First-principles data

At the r²SCAN level, CaPb4Te2Se3 (Cm) shows a mixing enthalpy with respect to I4/m CaPb<sub>4</sub>Te<sub>5</sub> and I4/m CaPb<sub>4</sub>Se<sub>5</sub> of 22.07 meV/atom.